* Ac2SiI2 (R-3m): r²SCAN+rVV10 calculated minimum direct band gap 0.60 eV, calculated band-gap energy (incl. SOC) 0.51 eV
* C3H14Cl5N (Cc, #9): r²SCAN+rVV10 shifted to the HSE06 gap zero-frequency electronic refractive index 1.59, electronic dielectric constant 2.52, n at 589 nm 1.60, long-wavelength Δn 0.013, Δn at 589 nm 0.014, Abbe coefficient 55